Calculated properties

According to PBE, a (001) slab of AlN$_3$Sc$_2$ (space group I4/mmm) (13.1 Å slab) has a mean distance to the nearest neighbour of 2.074 Å, a distance between the film's outermost nuclei of 10.68 Å and a shortest distance between two atoms of 2.039 Å.